Computed values

formula; case; functional; remark; result
bare Mo(110) slab; "reaction MoO2Cl2 → MoO2Cl* + Cl* at a full inhibitor layer of butylamine (bound by BuNH2 → C4H10N* + ½ H2; 5.9 per nm²), cell footprint 1.54 nm², gas pressure set to 10 Pa"; transition-state theory on r2SCAN+rVV10; "not checked against measurements; from a constrained structure, not a true saddle; the adsorbed precursor is ionized, so this holds only at about one per cell; the inhibitors move aside, over an unknown barrier; the rate leaves out the wait in a deeper state, so may be far too fast; the top may be a constrained point on the way into the layer; with estimated vibrations"; "log10 of the net rate per site in s⁻¹ at 250 °C, ignoring competing reactions -13.9; log10 of the net rate per site in s⁻¹ at 400 °C, ignoring competing reactions -10.9; log10 of the net rate per site in s⁻¹ at 550 °C, ignoring competing reactions -8.9"
4-atom Ag cluster on the bare, p(2×2)-reconstructed Si(100) surface with buckled dimers; most stable structure located, not reacted with the substrate; rev-vdW-DF2; "the same calculation in r2SCAN+rVV10 missed its lab check; may include a change of the surface itself"; "average adatom–adatom binding energy per atom of the cluster, isolated-adatom reference (positive = attractive) 0.20 eV; energy cost of splitting off one atom as an isolated adatom 0.55 eV"
low-density a-InGaZnO4 (ρ = 5.53 g/cm³); "O atom (bonded to 2 In and 1 Zn; 3.03 Å from the defect) at interstitial H (charge -1; as a hydroxyl; nearest metals Ga at 2.4 Å, Zn at 2.5 Å, In at 3.1 Å, Ga at 3.4 Å and Zn at 3.6 Å)"; r2SCAN; "not checked against measurements; a learned potential made the glass; metals trap two of the electrons, and in HSE06 such forms are almost never as stable as charge +1; includes a lasting rearrangement of the glass; without the cell's charged background, about 0.2 eV higher per unit of positive charge; with the core hole its sign may differ"; "initial-state O 1s core-level binding energy shift relative to the O average in the defect-free film -0.34 eV; initial-state contribution to the O 1s binding energy shift, referenced to the same atom with no defect present 0.40 eV"
ring opening of adsorbed cyclo[CCCCHCH] to CCHCHCC* on Ru(10-15); -; harmonic transition-state theory on RPBE//rev-vdW-DF2; -; "log10 of the forward rate constant in s⁻¹ at 200 °C 11.5; log10 of the forward rate constant in s⁻¹ at 300 °C 11.8; log10 of the forward rate constant in s⁻¹ at 400 °C 12.0; lg(k_rev/s⁻¹) at 300 °C 2.2"